Q: What does ωB97X-D3(BJ) give for gaseous MoCl(CO)4⁻ (singlet, anion of: tetracarbonylchloromolybdenum)?
A: The Hirshfeld partial charge on molybdenum is 0.23 e, the Hirshfeld partial charge on chlorine is -0.43 e, the Hirshfeld q_min(CO ligand) is -0.26 e and the highest net charge on an individual carbonyl ligand from Hirshfeld population analysis is -0.14 e.

Q: What does ωB97X-D3(BJ) give for gaseous MoCl (name: molybdenum monochloride)?
A: The Hirshfeld partial charge on molybdenum is 0.32 e, the Hirshfeld partial charge on chlorine is -0.32 e, the unpaired spin population on molybdenum from Hirshfeld analysis is 4.85 and the unpaired spin population on chlorine from Hirshfeld analysis is 0.15.

Task: estimate the ωB97X-D3(BJ) result for gaseous Mo(NMe2)2 (name: bis(dimethylamido)molybdenum).
Answer: Hirshfeld partial charge on molybdenum 0.39 e, charge per NMe2 ligand (Hirshfeld) -0.19 e, unpaired spin population on molybdenum from Hirshfeld analysis 3.75 and spin population on each dimethylamido group from Hirshfeld partitioning 0.12

Task: estimate the ωB97X-D3(BJ) result for gaseous Mo(NtBu)⁺ (quartet, cation of: (tert-butylimido)molybdenum).
Answer: Hirshfeld partial charge on molybdenum 0.86 e, net Hirshfeld charge on the t-butylimido ligand 0.14 e, unpaired spin population on molybdenum from Hirshfeld analysis 3.19 and Hirshfeld spin population on the NtBu ligand -0.19

Q: What does ωB97X-D3(BJ) give for gaseous MoCl2⁻ (sextet, anion of: molybdenum dichloride)?
A: The Hirshfeld partial charge on molybdenum is 0.01 e, the charge on each chlorine atom by Hirshfeld partitioning is -0.51 e, the unpaired spin population on molybdenum from Hirshfeld analysis is 4.70 and the Hirshfeld ρ_s per Cl atom is 0.15.

Q: What does ωB97X-D3(BJ) give for gaseous MoHCl⁻ (sextet, anion of: chlorohydridomolybdenum)?
A: The Hirshfeld partial charge on molybdenum is -0.16 e, the Hirshfeld partial charge on hydrogen is -0.30 e, the Hirshfeld partial charge on chlorine is -0.53 e, the unpaired spin population on molybdenum from Hirshfeld analysis is 4.82, the unpaired spin population on hydrogen from Hirshfeld analysis is 0.05 and the unpaired spin population on chlorine from Hirshfeld analysis is 0.13.

Task: estimate the ωB97X-D3(BJ) result for gaseous Mo(CO)2(N2) (name: dicarbonyl(dinitrogen)molybdenum).
Answer: Hirshfeld partial charge on molybdenum 0.48 e, Hirshfeld group charge per coordinated carbonyl -0.21 e and Hirshfeld charge on the dinitrogen ligand -0.07 e

Q: What does ωB97X-D3(BJ) give for gaseous MoOCl(OH)⁻ (doublet, anion of: chloro(hydroxo)oxomolybdenum)?
A: The Hirshfeld partial charge on molybdenum is 0.22 e, the q_Hirshfeld(terminal O on central Mo) is -0.47 e, the Hirshfeld partial charge on chlorine is -0.41 e, the Hirshfeld charge on the OH ligand is -0.35 e, the unpaired spin population on molybdenum from Hirshfeld analysis is 0.93 and the Hirshfeld spin population ρ_spin of the single-atom O substituent on the central Mo is -0.03.

Q: What does ωB97X-D3(BJ) give for gaseous MoCl(OH)⁻ (sextet, anion of: chloro(hydroxo)molybdenum)?
A: The Hirshfeld partial charge on molybdenum is -0.01 e, the Hirshfeld partial charge on chlorine is -0.54 e, the Hirshfeld charge on the OH ligand is -0.45 e, the unpaired spin population on molybdenum from Hirshfeld analysis is 4.70, the unpaired spin population on chlorine from Hirshfeld analysis is 0.15 and the sum of Hirshfeld spin populations on O and H of the hydroxo ligand is 0.14.

Task: estimate the ωB97X-D3(BJ) result for gaseous MoFCl3⁻ (quartet, anion of: trichlorofluoromolybdenum).
Answer: Hirshfeld partial charge on molybdenum 0.48 e, Hirshfeld partial charge on fluorine -0.32 e, lowest Cl Hirshfeld atomic charge -0.41 e, maximum Hirshfeld partial charge among the Cl atoms -0.33 e, unpaired spin population on molybdenum from Hirshfeld analysis 2.52 and unpaired spin population on fluorine from Hirshfeld analysis 0.10

Task: estimate the ωB97X-D3(BJ) result for gaseous MoF3Cl3 (name: trichlorotrifluoromolybdenum).
Answer: Hirshfeld partial charge on molybdenum 0.92 e, lowest F Hirshfeld atomic charge -0.20 e, maximum Hirshfeld partial charge among the F atoms -0.19 e, lowest Cl Hirshfeld atomic charge -0.12 e and maximum Hirshfeld partial charge among the Cl atoms -0.11 e

Q: What does ωB97X-D3(BJ) give for gaseous MoOS⁺ (doublet, cation of: oxosulfidomolybdenum)?
A: The Hirshfeld partial charge on molybdenum is 1.12 e, the Hirshfeld partial charge on oxygen is -0.18 e, the Hirshfeld partial charge on sulfur is 0.06 e, the unpaired spin population on molybdenum from Hirshfeld analysis is 1.08, the unpaired spin population on oxygen from Hirshfeld analysis is -0.01 and the unpaired spin population on sulfur from Hirshfeld analysis is -0.07.